Computed values

formula, symmetry, method, atomic volume [Å³/atom]
orthorhombic Zn3SeTe2, Imm2, PBEsol, 26.0